Q: What does r²SCAN give for Sn3O4 (tritin tetroxide) in P42/mbc, #135?
A: The mean Sn on-site force constant is 246 N/m and the mean O on-site force constant is 176 N/m.

Q: What does r2SCAN+rVV10 give for Hg3Te2S in Cmc21?
A: The mean Hg on-site force constant is 62 N/m, the mean Te on-site force constant is 103 N/m and the mean S on-site force constant is 106 N/m.

Q: What does r²SCAN give for tetragonal yttrium dicarbide in I4/mmm, #139?
A: The mean Y on-site force constant is 134 N/m and the mean C on-site force constant is 391 N/m.

Task: estimate the r²SCAN result for AuLaOTe in Cmme, #67.
Answer: mean La on-site force constant 156 N/m, mean Au on-site force constant 79 N/m, mean O on-site force constant 114 N/m and mean Te on-site force constant 102 N/m

Q: What does r2SCAN+rVV10 give for Mg5Te4S in P3m1, #156?
A: The mean Mg on-site force constant is 84 N/m, the mean Te on-site force constant is 99 N/m and the mean S on-site force constant is 87 N/m.

Q: What does r²SCAN give for epsilon-tricobalt nitride?
A: The mean Co on-site force constant is 170 N/m and the mean N on-site force constant is 242 N/m.

Task: estimate the r²SCAN result for Na3LiZnTeO6 in C2.
Answer: mean Na on-site force constant 76 N/m, mean Li on-site force constant 47 N/m, mean Zn on-site force constant 138 N/m, mean Te on-site force constant 735 N/m and mean O on-site force constant 199 N/m

Task: estimate the r2SCAN+rVV10 result for Sr5Sb3 in P63/mcm, #193.
Answer: mean Sr on-site force constant 57 N/m and mean Sb on-site force constant 70 N/m